When NaLiY₂S₄ (P1, triclinic) (atomic ordering with P1 symmetry) is calculated with r2SCAN, the total energy with respect to the C2/m-ordered phase is 31.81 meV/atom.
We ran PBEsol on YSc₂InN₄ (I4/mmm, tetragonal) and found that its conduction-band effective mass is 0.32 m_0.
Experimentally, unstrained GaAs (zincblende, F-43m) has a band gap of 1.43 eV. We ran HSE06 on wurtzite GaAs (P6₃mc, hexagonal) (+2.4% [112̄0] uniaxial strain) and found that its calculated direct band gap is 0.760 eV.
We ran revTPSS on GaAlNP (P-6m2) and found that its volume is 15.3 A^3/atom.
We ran BLYP on PtPdNi₂ (C2/m, monoclinic) and found that its total magnetic moment per atom is 0.53 μB per atom.
We ran PBEsol on ordered GaAs₀.₅Sb₀.₅ (P3m1, trigonal) (at the lattice parameters of In₂AsSb) and found that its electronic DOS in a window of about ±0.2 eV centered on the Fermi energy is 0.071 states/eV per atom.
We ran r2SCAN on YNbO₄ (Cmmm, orthorhombic) and found that its hole conductivity effective mass (directional harmonic mean) is 2.252 m_0.
When ordered Sn₀.₅Ge₀.₅Se₂ (P2/m, monoclinic) ((100)-plane biaxial strain: -1.5%) is calculated with PBE+D3(BJ), the mean biaxial stress (tension positive) is -1.825 GPa.